We ran r2SCAN+rVV10 on the reaction Br* + H* → HBr(g) (recombinative desorption) at two top atoms that face each other across a trough (Ge-Br and Ge-H) on H/Si(110) surface, H-covered everywhere but the reaction site (1.25 nm² cell) (remark: not checked against measurements) and found that its reaction energy (to the separated products) is 2.57 eV. We ran RPBE//rev-vdW-DF2 on the reaction RhCp(CO)2* → Rh(CO)2* + (Cp)* on Rh(100) (remark: this method puts whole depositions too far uphill; an adsorbate's ring lies on the surface, and has nearly left its metal) and found that its reaction energy (each species adsorbed separately) is -1.09 eV. We ran rev-vdW-DF2 on Al(CH₃)₂F(a) → Al(CH₃)₂(a) + F(a) on the Al-terminated (10-11) face of Ni₂Al₃ (remark: this method puts whole depositions too far uphill) and found that its reaction energy (each species adsorbed separately) is 0.14 eV. When the reaction O-AlMe2* + Me2NNH2 → O-AlMe(NHNMe2)* + CH4 (co-reactant's ligand exchange; following O-H* + AlMe3 → O-AlMe2* + CH4; the grafted Al is bonded to one O and one OH of the surface) on low-cristobalite SiO₂(101) carrying 4.9 single (Q³) SiOH groups per 100 Å² (1.63 nm² cell) is calculated with HSE06-D3(BJ)//r2SCAN+rVV10 with a ωB97M-V cluster correction (remark: not checked against measurements), the reaction energy (from the separated reactants to the adsorbed products, before desorption) is -0.89 eV. We ran RPBE//rev-vdW-DF2 on the reaction of adsorbed AlI₃ with adsorbed CuI to form adsorbed AlI₄ and an adsorbed copper atom on Al/Cu-terminated θ-CuAl₂(101) (remark: this method puts whole depositions too far uphill) and found that its reaction energy (each species adsorbed separately) is 0.71 eV. When the reaction SiHF2* → SiHF* + F* on Ir(100) is calculated with RPBE//rev-vdW-DF2 (remark: not checked against measurements), the reaction energy (each species adsorbed separately) is 0.80 eV. When the reaction H2O* → OH* + H* on Ru(0001) precovered with 2.9 tmm per nm² (1.02 nm² cell, tmm: trimethylenemethane) is calculated with optB88-vdW//rev-vdW-DF2 (remark: not checked against measurements), the reaction energy (each species adsorbed separately) is -0.41 eV. We ran rev-vdW-DF2//r2SCAN+rVV10 on the etch step (*Ge)GeCl3 + Cl(g) → *Ge• + GeCl4(g) (Cl• breaking the last Ge-Ge back bond; once the site has reacted with 2 HCl) on Ge(111) with a full layer of H, one on each top Ge atom (1.25 nm² cell) (remark: not checked against measurements; its electronic state is in doubt; without the halogen atom's spin-orbit coupling) and found that its reaction energy (from the separated reactants to the separated products) is -2.08 eV and its reaction energy (from the separated reactants to the adsorbed products, before desorption) is -2.43 eV. We ran r2SCAN+rVV10//rev-vdW-DF2 on *CHNC(CH₃)NCH → *CHNC(CH₃)NC + *H on the Al/Ru-terminated RuAl(110) facet (remark: not checked against measurements; the slab's lower magnetic state isn't used) and found that its reaction energy (each species adsorbed separately) is -0.69 eV. When CH₂CH* → C₂H₂* + H* on the Al-terminated D0₂₃ ZrAl₃(110) surface is calculated with r2SCAN+rVV10//rev-vdW-DF2 (remark: not checked against measurements), the reaction energy (each species adsorbed separately) is -0.27 eV. We ran r2SCAN+rVV10//rev-vdW-DF2 on the dissociation of adsorbed HI into adsorbed H and I on Mo(110) with 2.9 preadsorbed (CH₃)₃CN per nm² (1.75 nm² cell) (remark: not checked against measurements) and found that its reaction energy (each species adsorbed separately) is -2.87 eV. We ran r2SCAN+rVV10//rev-vdW-DF2 on CHCC(a) → CHC(a) + C(a), HfN(100), Hf/N termination (remark: not checked against measurements) and found that its reaction energy (each species adsorbed separately) is 1.13 eV. We ran RPBE//rev-vdW-DF2 on the reaction CH3CH2CH2CH2* → CH3CH2CH2CH* + H* on Co/Si-terminated CoSi2(110) (remark: not checked against measurements) and found that its reaction energy (each species adsorbed separately) is 0.15 eV. We ran optB88-vdW//rev-vdW-DF2 on the reaction AlH2(Cp)* → AlH(Cp)* + H* on Al/Cu-terminated η2-CuAl(001) (axes b < c < a) (remark: this method puts whole depositions too far uphill) and found that its reaction energy (each species adsorbed separately) is 0.17 eV. We ran RPBE//rev-vdW-DF2 on the reaction CH3CCH2N(CH3)CH3* → N(CH3)2* + CH3CCH2* on Al-terminated NiAl(100) (remark: not checked against measurements) and found that its reaction energy (each species adsorbed separately) is -0.83 eV. We ran r2SCAN+rVV10//rev-vdW-DF2 on *CH₃C(C)NH₂ → *CH₃C(C)NH + *H over Pt(111) (remark: not checked against measurements) and found that its reaction energy (each species adsorbed separately) is 0.46 eV. When Si₃H₈* → SiH₃SiH₂SiH₂* + H*, Co/Si-terminated CoSi(100), 1.3 iPr-amd nm⁻² precoverage (1.56 nm² cell, iPr-amd: N,N'-diisopropylacetamidinate) is calculated with optB88-vdW//rev-vdW-DF2 (remark: not checked against measurements; an adsorbate has partly split; an adsorbed state may be short-lived; it may split as it lands), the reaction energy (each species adsorbed separately) is 0.09 eV. When the reaction Al-O + NH3 → Al-NH2 + H-O of one molecule with one Al-O bond in amorphous-phase LaAlO₃ (at one 1.78 Å bond picked for a low transition state and for a low product, with the attacked Al bonded to 4 O, and the leaving O to 3 Al and 1 La at angles of 91°, 92° and 175° to the bond) is calculated with PBE0-D3(BJ) on r2SCAN+rVV10 geometries (remark: the same calculation in r2SCAN+rVV10 missed its lab check on reaction energies; a learned potential made the glass; other bonds change too; the search is unsure in glasses with a metal), the reaction energy (from the free gas and the empty glass, negative if favourable) is -0.27 eV. When *CH₃NC(CH₃)NCH₂O → *CH₃NC(CH₃)NCH₂ + *O over Cu(111) is calculated with optB88-vdW//rev-vdW-DF2 (remark: not checked against measurements), the reaction energy (each species adsorbed separately) is 0.75 eV. When the reaction In-O + NH3 → In-NH2 + H-O of one molecule with one In-O bond in amorphous-phase InGaZnO₄ (at one 2.09 Å bond picked for a low transition state, with the attacked In bonded to 5 O, and the leaving O to 1 Zn and 2 In at angles of 93° and 132° to the bond) is calculated with PBE0-D3(BJ) on r2SCAN+rVV10 geometries (remark: the same calculation in r2SCAN+rVV10 missed its lab check on reaction energies; a learned potential made the glass; other bonds change too; the search is unsure in glasses with a metal; includes a lasting rearrangement of the glass), the reaction energy (from the free gas and the empty glass, negative if favourable) is 0.12 eV. When the reaction SiH₂I₂* → SiH₂I* + I* on Si-terminated C54-TiSi₂(111) precovered with 5.9 I per nm² (1.36 nm² cell) is calculated with r2SCAN+rVV10//rev-vdW-DF2 (remark: not checked against measurements; the surface itself rearranges; the layer has a lower arrangement that the search missed), the reaction energy (each species adsorbed separately) is 0.16 eV. We ran RPBE//r2SCAN+rVV10 on the reaction H* + H* → H2(g) (recombinative desorption) at two neighbouring top atoms (Ge-H and Sn-H) on hydrogen-terminated Ge(111) surface (1.25 nm² cell) (remark: not checked against measurements) and found that its reaction energy (to the separated products) is 0.63 eV, its reaction energy (to the adsorbed products, before desorption) is 0.67 eV and its desorption energy of the gaseous product is -0.04 eV.